Computed values

Compound	Space group	Case	Method	Cell volume per atom [Å3/atom]
orthorhombic SrScSn2Si2	Amm2	-0.5% (001) biaxial strain	DFT (LDA)	22.2